- bond scission in Co(CO)<sub>3</sub>(NO)* to give Co(CO)<sub>3</sub>* and NO* on Si-terminated CoSi<sub>2</sub>(111) with a pre-existing H adlayer of 8.1 atoms per nm², supercell area of 1.12 nm²: rev-vdW-DF2 (remark: this method missed its lab check on clean surfaces' barriers; counts from the reactant's rearranged layer; the top may be too high, as its layer is in a higher form than the reactant's; the clean surface's value is doubtful; DFT didn't follow the whole path; it binds differently on the clean surface) E<sub>TS</sub>(covered) − E<sub>TS</sub>(clean), both relative to the gas phase -0.13 eV
- amorphous Ga-Zn oxide (Ga:Zn = 1:5), O atom (neighbours Ga at 1.85 Å (which has 4 O), Zn at 1.96 Å (3 O), Zn at 2.00 Å (4 O), Zn at 2.01 Å (4 O); 5.38 Å from the defect) at an O vacancy holding one H (charge 0; as H on metal; the missing O was bonded to 4 Zn; nearest metals Zn at 1.8 Å, Zn at 1.9 Å, Zn at 2.1 Å, Zn at 2.4 Å and Zn at 3.6 Å): HSE06 on r2SCAN geometries (remark: not checked against measurements; a learned potential made the glass; this form is never the stable one in HSE06) ¹⁷O isotropic hfcc -52.0 MHz, oxygen-17 principal hyperfine parameter A of smallest magnitude -42.1 MHz, principal ¹⁷O hyperfine coupling constant of intermediate magnitude -42.4 MHz, oxygen-17 principal hyperfine parameter A of largest magnitude -71.5 MHz